Simulation summary

Q: What does PBEsol on HSE06 geometries give for substitutional silicon on the nitrogen site in AlN (aluminium nitride) (charge 0, spin 1/2, about C1 symmetry, nucleus: Al with 3 N at 1.87 to 1.88 Å and 1 Si at 2.22 Å, 2.22 Å from the atom with the most spin)?
A: The ²⁷Al nuclear quadrupole coupling constant (NQCC) is -2.27 MHz and the local spin population from Voronoi analysis is 0.013 electrons.

Task: estimate the PBEsol on HSE06 geometries result for an aluminum-site vacancy adjacent to substitutional germanium on the aluminum site in corundum (aluminum(III) oxide) (charge -1, spin 1/2, about C1 symmetry, nucleus: Al with 6 O at 1.86 to 1.94 Å, 1.89 Å from the atom with the most spin).
Answer: ²⁷Al nuclear quadrupole coupling constant (NQCC) -2.89 MHz and local spin population from Voronoi analysis -0.003 electrons